Simulation summary

penetration of atomic hydrogen into the scandium-terminated (010) surface of ScSi, lattice axes ordered c < a < b, the least strongly bound of 10.3 H/nm² adsorbed atoms (6 per cell), the others staying on the surface, from its preferred surface site down to its preferred site in the top 2.15 Å / BEEF-vdW on rescaled rev-vdW-DF2 geometries (remark: not checked against measurements) / overall barrier height excluding zero-point energy 1.03 eV
MoN in Pnma, Br trapped at a vacancy of Mo, Br next to 5 Mo and 6 N, host N displaced off the lattice sites / r2SCAN meta-GGA / Br vibrational energy ħω (lowest of three modes, frozen host lattice) 18 meV / second-lowest of the three local vibrational mode energies of Br (host atoms fixed) 31 meV / ħω_max of the three Br modes (fixed host) 39 meV
(0001) surface of β-Si3N4 with 6.0 F/nm² and 6.0 NH/nm², Cl atom (bonded to Ta; Cl-Ta 2.30 Å; one of 4 alike) of intact adsorbed TaCl5, surface coverage 0.67 nm⁻² / HSE06 ΔSCF on r2SCAN+rVV10 geometries (remark: its lab check passed, but had no case like this) / EB(Cl 2p3/2) (adsorbate-free surface E_vac = 0, calibrated to one experimental line) 204.61 eV
amorphous phase of LaAlO3, one N2 molecule, at one cell's bottleneck, in a ring of 5 Al and 5 O atoms, centred 1.68 Å from the nearest atom of the undisturbed glass, closest contact N to O 2.39 Å / r2SCAN on r2SCAN+rVV10 geometries (remark: not checked against measurements; a learned potential made the glass; bonds of the glass change) / permeation barrier (highest point on the lowest-barrier path through the glass, relative to the free gas) 2.93 eV / percolation barrier for diffusion through the glass, measured from the deepest site 1.98 eV
4-atom iron cluster on the bare (110) surface of rutile TiO2, lowest-energy geometry found, no chemical reaction with the support / r2SCAN+rVV10 (remark: this method missed its lab check; depends on the slab's thickness) / energy released per atom when isolated adatoms aggregate into the cluster (positive if exothermic) 0.49 eV / reaction energy for cluster(N) → cluster(N−1) + isolated adatom, all adsorbed 0.79 eV / energy per metal atom referenced to the bulk phase of the metal 1.57 eV / average binding energy per atom of the supported cluster, free-atom reference (positive = bound) 3.32 eV / E_frag (2 + 2 atoms, fragments adsorbed) 0.78 eV
In-Ga-Zn oxide (amorphous, 1:4:1 metal atomic ratio), Ga atom (neighbours O at 1.84, 1.85 and 1.86 Å; H at 1.67 Å; nearest metal Zn at 2.94 Å; 1.67 Å from the defect) at an O vacancy holding one H (charge +1; as H on metal; the missing O was bonded to 3 Ga; nearest metals Ga at 1.7 Å, Ga at 1.9 Å, Ga at 2.4 Å, Ga at 3.6 Å and Ga at 3.8 Å) / LAK ΔSCF on r2SCAN geometries (remark: not checked against measurements; a learned potential made the glass; without the cell's charged background, about 0.2 eV higher per unit of positive charge) / Ga 2p core-level binding energy shift relative to the Ga average in the defect-free film 0.37 eV
P at an Ru site in a-Ru46W28N26, avg. over sites / PBEsol on r2SCAN geometries (remark: not checked against measurements; a learned potential made the glass; only 1 site gave a value; sites were chosen for an easy hop of the host's atom) / hopping barrier to a neighbouring vacant Ru site 0.65 eV
solid Os(C7H10)(C6H6) (C7H10 has SMILES CC1=CCCC=C1), molecular crystal, sp. gr. P212121, primitive cell with 4 formula units, hypothetical packing borrowed from the Ru analogue / r2SCAN+rVV10//rev-vdW-DF2 (remark: the same calculation in rev-vdW-DF2 missed its lab check on differences between like compounds; melting and decomposition are ignored) / common logarithm of the equilibrium vapor pressure in Pa at 25 °C -1.9 / common logarithm of the equilibrium vapor pressure in Pa at 50 °C -0.6 / common logarithm of the equilibrium vapor pressure in Pa at 100 °C 1.6 / common logarithm of the equilibrium vapor pressure in Pa at 150 °C 3.3 / equilibrium sublimation temperature at p = 1 Torr 386 K